Simulation summary

orthorhombic MnFeCo2Ni (space group Fmm2, orthorhombic), -2.4% (001) biaxial strain by SevenNet-0 (machine-learned potential) (remark: doubtful: it relaxed to a cell whose proportions differ from the given one's by over 8%) -> strain energy per atom 28.32 meV per atom, average of the two in-plane principal stresses (tension taken as positive) -18.59 GPa